Calculated properties

Within transition-state theory on rev-vdW-DF2//r²SCAN+rVV10 (no better than guessing on published processes), the initial uptake of tricarbonyl(trimethylenemethane)ruthenium after the inhibitor bis(dimethylamino)dimethylsilane (100 Pa; a layer with a one-molecule gap in each cell wherever it stays) on Ru(0001) (bare) vs. β-Si3N4(0001) (OH: 6.0 nm⁻², NH: 6.0 nm⁻²) (under 10 Pa of precursor) (remark: this method missed its lab check on sticking probabilities; first steps on ideal surfaces, not a film's selectivity; the slab has a lower form; this approach missed its lab check on selectivity; uptake on Ru(0001) may be too high) is found to have a log₁₀(r(Ru(0001))/r(hydroxylated Si3N4)), T = 150 °C of 15.1.